monoclinic ordered NiSi₀.₅Ge₀.₅ (P2₁); rSCAN (remark: doubtful: it includes the strain energy of another functional's geometry); mixing energy relative to NiSi and NiGe in the P213 structure 23.16 meV per atom